r2SCAN meta-GGA run on K₂MgCdSb₂ [P-4m2] finished: formation energy = -0.64 eV per atom